DFT results

At the r²SCAN level, NbNiSi (Pnma) shows a B_0 of 222 GPa.
At the r²SCAN+U level, Mg2VSbO6 (R3) shows a volume per atom of 10.6 Å^3/atom.
According to the Boltzmann equation for a metal (r²SCAN, scaled by Ziman's formula, with PBEsol's spin-orbit correction), Zr3SbN (Cmcm) has a phonon contribution to the resistivity at 77 K from Ziman's formula with the r2SCAN functional and any spin-orbit coupling (SOC) correction of 8.59 micro-ohm cm.
At the HSE06 level, La2ZnO4 (Pnma) shows an a-axis lattice thermal conductivity at room temperature (BTE, HSE06) of 3.57 W/(m·K), a lattice contribution to the thermal conductivity along b at room temperature (Boltzmann transport, HSE06 hybrid functional) of 4.33 W/(m·K), a HSE06 lattice thermal conductivity κ_lat in the c direction at room temperature from the phonon Boltzmann equation of 2.62 W/(m·K), a Λ at κ_cum/κ_L = 0.5 (HSE06 phonon BTE, 300 K) of 54.0 nm, an isotopically pure mean κ_L at room temperature (HSE06, BTE) of 3.52 W/(m·K) and a fraction of the scattering of heat-carrying phonons arising from four-phonon (4ph) processes in an HSE06 Boltzmann transport calculation at room temperature of 7.4 %.
At the HSE06 level, CoSeCl (C2/m) shows a HSE06 birefringence at 193 nm of 0.803 and a real part of the complex refractive index at 193 nm from HSE06 bands of 1.65.
At the r²SCANh level, α-RbN3 (I4/mcm) shows a calculated electronic band gap of 5.47 eV.
According to Meep, on r²SCAN, CsCl-type MgRh (Pm-3m) has a wire-grid polarisation extinction ratio for 193 nm light of 6.9 dB and a wire-grid transmission for the passed polarisation at 193 nm of 20 %.
According to r²SCAN+U, Al3CrO6 (R3) has a maximum on-site magnetic moment of 2.42 Bohr magnetons, a magnetisation μ_0M of 0.00 T and an E(lowest non-FM order) − E(FM) of -2 meV per magnetic atom.
According to r²SCAN, the (001) facet of W3Al2Si4 (C2) has a γ_surf of 2.21 J/m2.
At the r²SCAN level, NaGaGe2O6 pyroxene shows a net magnetization of 0.00 Bohr magnetons per atom.
According to r²SCAN, Ti2IrGa3 (P63/mmc) has a net magnetization of 0.00 Bohr magnetons per atom.
According to HSE06, CsErTe2 (R-3m) (remark: 4f levels left out) has a calculated E_g^dir of 2.67 eV and a calculated band-gap energy (incl. SOC) of 1.60 eV.